Simulation summary

At the r2SCAN+SOC level, CrSnGeO6 (P4_2nm) shows a Cr orbital moment for magnetization along the c axis of -0.027 Bohr magnetons and a local orbital moment on Cr for spin quantisation along the a axis of -0.032 Bohr magnetons. According to r²SCAN, Sr2IrCu3Ga4 intermetallic (P-4m2) has an electronic density of states N(EF) with SO coupling of 0.48 per eV per atom. At the r²SCAN level, Zr2Fe3Co intermetallic (R-3m) shows a bulk modulus B0 of 140 GPa. At the r²SCAN level, the lanthanum nickel zirconium sulfide La2NiZrS5 (Cmc2_1) shows an EFG tensor eigenvalue Vzz for Ni of -3.23 ×10²¹ V/m², an electric field gradient asymmetry η at the nickel nucleus of 0.71, a magnitude of CQ(Ni) of 12.7 MHz, a highest ν_NQR(Ni) of 6.85 MHz, an EFG tensor eigenvalue Vzz for Zr of -6.08 ×10²¹ V/m² and an electric field gradient asymmetry η at the zirconium nucleus of 0.85. At the r2SCAN+rVV10 level, C15H13IN2OS (P-1) shows a N 2p orbital occupancy per atom of 3.6, a normalized first moment of the occupied N 2p projected density of states about the VBM of -6.56 eV, a S 3p orbital occupancy per atom of 4.3, a normalized first moment of the occupied S 3p projected density of states about the VBM of -1.56 eV, an I 5p orbital occupancy per atom of 4.9 and a normalized first moment of the occupied I 5p projected density of states about the VBM of -1.70 eV. At the r²SCAN level, TaNb4Au intermetallic (P2/m) shows a density of states at the Fermi level of 0.98 per eV per atom. At the r²SCAN level, Sr2ScPd7P3 (I-4m2) shows a free-carrier plasma frequency of 3.07 eV, an rms Fermi velocity ⟨v_F²⟩^(1/2) of 4.27 ×10⁵ m/s, a ρ0λ product of 23.6 ×10⁻¹⁶ Ω m², a minimum plasma frequency of 1.24 eV, a largest principal value of ωp of 3.65 eV and a resistivity–mean free path product along the best axis of 16.7 ×10⁻¹⁶ Ω m². According to HSE, FrAuO2 (Cmcm) has a calculated Eg (direct) of 3.65 eV, a calculated Eg (with SOC) of 3.32 eV and a calculated smallest direct gap including spin–orbit coupling (SOC) of 3.67 eV. At the r2SCAN+rVV10 level, the Mössbauer signal from 151Eu nuclei in europium cadmium antimonide EuCd2Sb2 (P-3m1) shows a Eu isomer shift relative to EuF3 of -11.9 mm/s, an e²qQ for Eu of 2.11 mm/s, an EFG tensor eigenvalue Vzz for Eu of 1.68 ×10²¹ V/m² and an electric field gradient asymmetry η at the europium nucleus of 0.00. According to r²SCAN, AgAu2 intermetallic (P-3m1) has an Ag 4d orbital occupancy per atom of 9.9, an occupied Ag 4d band center relative to the Fermi level of -4.55 eV, an Au 5d orbital occupancy per atom of 9.8 and an occupied Au 5d band center relative to the Fermi level of -4.25 eV. At the r2SCAN+U level, the manganese chromium oxide Mn3Cr5O16 (Cm) shows an average volume of manganese atoms by Bader partitioning of 6.8 Å3, an average volume of chromium atoms by Bader partitioning of 6.9 Å3 and an average volume of oxygen atoms by Bader partitioning of 12.0 Å3. At the r²SCAN level, Mg2CuIn8 intermetallic (P4/mmm) shows an interband ε2 averaged over 800–2500 nm of 71. At the r²SCAN level, the potassium sodium iridium fluoride KNaIrF6 (P312) shows an average volume of potassium atoms by Bader partitioning of 20.4 Å3, an average volume of sodium atoms by Bader partitioning of 8.3 Å3, an average volume of iridium atoms by Bader partitioning of 12.3 Å3 and an average volume of fluorine atoms by Bader partitioning of 17.0 Å3. According to r2SCAN shifted to the HSE06 gap, Li4CdGe2S7 (Cc) has a direct absorption onset at α = 1 μm⁻¹ of 3.77 eV, a calculated optical absorption onset relative to Eg of 0.04 eV, a direct absorption onset at α = 10 μm⁻¹ of 4.08 eV, a 589 nm absorption coefficient due to k-conserving transitions of 0.00 per μm and an ideal PCE at 0.5 μm absorber thickness (direct transitions only) of 0.3 %. At the r2SCAN+rVV10 level, the calcium silver fluoride CaAg2F12 (P-4m2) shows an effective mass of electrons in the (001) plane of 1.6 mₑ and a conduction-band effective mass along c of 1.1 mₑ. According to r²SCAN, YPtAu2 intermetallic (I-4m2) has a bare conduction-electron plasma energy Ep of 4.86 eV, a lowest plasmon energy ħω_pl of 12.08 eV, a solar absorptance at zero transmittance of 46 %, a visible light transmittance of a 10 nm film of 22 %, a hyperbolic spectral bandwidth Δ(ħω) of 0.00 eV and an interband ε2 averaged over 800–2500 nm of 17.